Computed values

A Na-for-In substitution (Na$_\text{In}$) in bixbyite In$_2$O$_3$ (most stable configuration of each charge state) was studied in hybrid DFT (HSE06) (remark: not checked against measurements), where its minimum principal component of the elastic dipole tensor for q = 0 (positive = expansive) equals -3.5 eV, its middle principal value of the elastic dipole tensor P$_{ij}$ at q = 0 (positive = expands the crystal) equals 3.1 eV and its maximum eigenvalue of the elastic dipole tensor P$_{ij}$ for q = 0 (positive = expansive) equals 9.1 eV. A substitutional C atom adjacent to a substitutional In atom (C$_\text{Si}$–In$_\text{Si}$) in diamond cubic Si [Fd$\bar{3}$m, No. 227] (most stable configuration of each charge state) was studied in DD-r2SCAN, where its minimum principal component of the elastic dipole tensor for q = 0 (positive = expansive) equals -13.2 eV, its middle principal value of the elastic dipole tensor P$_{ij}$ at q = 0 (positive = expands the crystal) equals -6.4 eV and its maximum eigenvalue of the elastic dipole tensor P$_{ij}$ for q = 0 (positive = expansive) equals -3.0 eV. A C-for-O substitution (C$_\text{O}$) in monoclinic HfO$_2$ (most stable configuration of each charge state) was studied in hybrid DFT (HSE06) (remark: the supercell may bias an open shell's anisotropy; not checked against measurements), where its lowest principal elastic dipole moment at charge +3 and E$_F$ = E$_v$ (positive sign: defect expands the lattice) equals -5.0 eV, its P$_2$ (principal elastic dipole components ordered P$_1$ ≤ P$_2$ ≤ P$_3$, positive = expansive), q = +3, E$_F$ = E$_{VBM}$ equals 2.3 eV and its largest eigenvalue of the defect force-dipole tensor at charge +3, with the Fermi level at the valence band edge (positive when the defect expands the lattice) equals 8.3 eV. B on La's site next to a vacancy of La in hexagonal La2O3 [P-3m1] (in the lowest form on its migration path) was studied in DFT (r2SCAN) (remark: a rival form or path lies close; not checked against measurements), where its lowest principal elastic dipole moment at charge -3 and E$_F$ = E$_v$ (positive sign: defect expands the lattice) equals -0.7 eV, its P$_2$ (principal elastic dipole components ordered P$_1$ ≤ P$_2$ ≤ P$_3$, positive = expansive), q = -3, E$_F$ = E$_{VBM}$ equals 11.7 eV and its largest eigenvalue of the defect force-dipole tensor at charge -3, with the Fermi level at the valence band edge (positive when the defect expands the lattice) equals 17.1 eV. Within DD-r2SCAN, an In-for-Si substitution (In$_\text{Si}$) in 4H-SiC (most stable configuration of each charge state) (remark: not checked against measurements) is found to have a minimum principal component of the elastic dipole tensor for q = 0 (positive = expansive) of 10.2 eV, a middle principal value of the elastic dipole tensor P$_{ij}$ at q = 0 (positive = expands the crystal) of 17.4 eV and a maximum eigenvalue of the elastic dipole tensor P$_{ij}$ for q = 0 (positive = expansive) of 17.7 eV. Within DFT (r2SCAN), C on O's site next to F on O's site in β-Ga2O3 [C2/m] (in its lowest form at each charge) (remark: not checked against measurements) is found to have a lowest principal elastic dipole moment at charge +1 and E$_F$ = E$_v$ (positive sign: defect expands the lattice) of -3.1 eV, a P$_2$ (principal elastic dipole components ordered P$_1$ ≤ P$_2$ ≤ P$_3$, positive = expansive), q = +1, E$_F$ = E$_{VBM}$ of 11.4 eV and a largest eigenvalue of the defect force-dipole tensor at charge +1, with the Fermi level at the valence band edge (positive when the defect expands the lattice) of 13.4 eV. Within RPBE, Ti on Ta's site in theta-TaN [P-6m2] (remark: a doubtful electronic state; not checked against measurements) is found to have an algebraically smallest eigenvalue of P$_{ij}$, the elastic dipole tensor (positive if the crystal expands) of -4.7 eV, a P$_2$, elastic dipole tensor eigenvalue with P$_1$ ≤ P$_2$ ≤ P$_3$ (positive for expansion) of -2.7 eV and a largest principal value of the elastic dipole tensor (positive for lattice expansion) of -2.7 eV. A Hg-for-Ga substitution (Hg$_\text{Ga}$) in wurtzite GaN [P6$_3$mc, No. 186] (most stable configuration of each charge state) was studied in hybrid DFT (HSE06) (remark: not checked against measurements), where its lowest principal elastic dipole moment at charge -1 and E$_F$ = E$_v$ (positive sign: defect expands the lattice) equals 11.2 eV, its P$_2$ (principal elastic dipole components ordered P$_1$ ≤ P$_2$ ≤ P$_3$, positive = expansive), q = -1, E$_F$ = E$_{VBM}$ equals 11.2 eV and its largest eigenvalue of the defect force-dipole tensor at charge -1, with the Fermi level at the valence band edge (positive when the defect expands the lattice) equals 14.4 eV. Within DFT (r2SCAN), interstitial Li in wurtzite AlN [P63mc] (in the lowest form on its migration path) (remark: not checked against measurements) is found to have a lowest principal elastic dipole moment at charge +1 and E$_F$ = E$_v$ (positive sign: defect expands the lattice) of 2.6 eV, a P$_2$ (principal elastic dipole components ordered P$_1$ ≤ P$_2$ ≤ P$_3$, positive = expansive), q = +1, E$_F$ = E$_{VBM}$ of 2.6 eV and a largest eigenvalue of the defect force-dipole tensor at charge +1, with the Fermi level at the valence band edge (positive when the defect expands the lattice) of 10.5 eV. An Ag-for-Hf substitution (Ag$_\text{Hf}$) in monoclinic ordered Hf$_{0.5}$Zr$_{0.5}$O$_2$ [Pc, No. 7] (ordered alloy, ground-state structure in each charge state) was studied in hybrid DFT (HSE06) (remark: not checked against measurements), where its lowest principal elastic dipole moment at charge -1 and E$_F$ = E$_v$ (positive sign: defect expands the lattice) equals -5.1 eV, its P$_2$ (principal elastic dipole components ordered P$_1$ ≤ P$_2$ ≤ P$_3$, positive = expansive), q = -1, E$_F$ = E$_{VBM}$ equals 0.2 eV and its largest eigenvalue of the defect force-dipole tensor at charge -1, with the Fermi level at the valence band edge (positive when the defect expands the lattice) equals 10.4 eV. Within DFT (r2SCAN), Au on Ga's site in InGaZnO4 [P2/m] (with its cations ordered, in its lowest form at each charge) (remark: the supercell may bias an open shell's anisotropy; not checked against measurements) is found to have a lowest principal elastic dipole moment at charge +1 and E$_F$ = E$_v$ (positive sign: defect expands the lattice) of 6.6 eV, a P$_2$ (principal elastic dipole components ordered P$_1$ ≤ P$_2$ ≤ P$_3$, positive = expansive), q = +1, E$_F$ = E$_{VBM}$ of 11.1 eV and a largest eigenvalue of the defect force-dipole tensor at charge +1, with the Fermi level at the valence band edge (positive when the defect expands the lattice) of 13.3 eV. Within DFT (r2SCAN), a substitutional Zn atom (Zn$_\text{C}$) in diamond (C) (most stable configuration of each charge state) (remark: the spin is unsure) is found to have a minimum principal component of the elastic dipole tensor for q = 0 (positive = expansive) of 24.1 eV, a middle principal value of the elastic dipole tensor P$_{ij}$ at q = 0 (positive = expands the crystal) of 24.5 eV and a maximum eigenvalue of the elastic dipole tensor P$_{ij}$ for q = 0 (positive = expansive) of 36.3 eV.